{"formula": "tetragonal Ta4AgSe2", "sg": "I4/mmm", "xc": "r²SCAN+rVV10", "shear modulus of elasticity [GPa]": 50, "tensile modulus [GPa]": 131}
{"formula": "rhombohedral Lu15In4TiN20", "sg": "R3m", "xc": "DFT (r2SCAN)", "V/N [Å3/atom]": 12.9}
{"formula": "orthorhombic BaSc4Ru2Pb", "sg": "Cmcm", "xc": "r²SCAN+rVV10", "enthalpy of formation [eV/atom]": -0.58}
{"formula": "Na2Hf(BO3)2", "sg": "R-3", "case": "(0001) surface", "xc": "r²SCAN+rVV10", "semi-local DFT ionization potential (IP) [eV]": 4.85, "semilocal EA [eV]": -0.65}